DFT results

| compound | system | functional | remark | result |
|---|---|---|---|---|
| RhH(CO)4 adsorbed on Rh(111) precovered with 10.2 O per nm² | 1.57 nm² cell | r2SCAN+rVV10//rev-vdW-DF2 | the same calculation in rev-vdW-DF2 missed its lab check on clean surfaces; it may split as it lands; the slab's lower magnetic state isn't used | chemisorption or physisorption energy (negative if bound) -2.41 eV |
| Ru(acac)2(CO)2 adsorbed on Ru(0001) precovered with 15.7 Zn per nm² | 1.59 nm² cell, acac: acetylacetonate | rev-vdW-DF2 | this method missed its lab check on clean surfaces | chemisorption or physisorption energy (negative if bound) -0.50 eV |
| ZrCl4 adsorbed on GaN(0001), with three Cl for every four top Ga atoms | coverage 0.95 per nm², intact | rev-vdW-DF2//r2SCAN+rVV10 | not checked against measurements; the slab has an unscreened polarization field; a bond of the surface opens | E_slab+ads − E_slab − E_ads,free -0.22 eV |
| F2-adsorbed hydroxylated m-HfO2 (001) surface, 7.6 bridging OH groups/nm² | 0.95 intact molecules per nm² | HSE06-D3//r2SCAN+rVV10 | not checked against measurements; at best metastable, as a reacted form is lower in r2SCAN+rVV10 | E_slab+ads − E_slab − E_ads,free 0.00 eV |
| Mo(CH2CHCH2)4 adsorbed on Mo(110) precovered with 9.1 O per nm² | 1.75 nm² cell | RPBE//rev-vdW-DF2 | the same calculation in rev-vdW-DF2 missed its lab check on clean surfaces | chemisorption or physisorption energy (negative if bound) 0.49 eV |
| NbCl5 adsorbed on bare CoSi2(111), ending in a Si-Co-Si trilayer | coverage 0.91 per nm², intact | vdW-DF2 | not checked against measurements; partly dissociated, with a bond stretched by over 18%; at best metastable, as a reacted form is lower in r2SCAN+rVV10 | E_slab+ads − E_slab − E_ads,free 0.18 eV |